Calculated properties

formula, system, theory, remark, relative energy (wurtzite phase = 0) [meV per formula unit]
B-alloyed layered hexagonal AlN (buckling fixed at zero) with an overall B cation fraction of 16.7% and layer-by-layer dopant filling of contiguous basal planes, fully relaxed Al₄₀B₈N₄₈ supercell, HSE06 on r2SCAN+rVV10 geometries, not checked against measurements, 366.2
"Zn/Si co-doped zinc-blende GaN (16.7% Zn and 16.7% Si, as fractions of cation sites)", "stress-free, Ga₃₂Zn₈Si₈N₄₈ SQS supercell, one configuration", LDA, not checked against measurements, -19.8